Computed values

crystal & case & functional & remark & result \\
\hline
amorphous In-Ga-Zn oxide (In:Ga:Zn = 2:1:3) & Zn atom (bonded to 4 O; 3.75 Å from the defect) at an O vacancy (charge 0; the missing O was bonded to 2 In and 2 Zn; nearest metals In at 1.3 Å, Zn at 2.1 Å, In at 2.4 Å, Zn at 3.1 Å and Zn at 3.1 Å) & DFT-r2SCAN & such values missed their lab check; a learned potential made the glass & quadrupole coupling C_Q of ⁶⁷Zn -25.4 MHz; field-gradient asymmetry η 0.34 \\
In-Zn-O in the amorphous phase (In:Zn at. ratio 2:1) & Zn atom (bonded to 4 O; 3.77 Å from the defect) at interstitial H (charge +1; as a hydroxyl; nearest metals In at 2.6 Å, In at 2.7 Å, In at 2.7 Å, Zn at 2.8 Å and In at 2.9 Å) & LAK on r2SCAN geometries & such values missed their lab check; a learned potential made the glass; includes a lasting rearrangement of the glass & quadrupole coupling C_Q of ⁶⁷Zn 36.2 MHz \\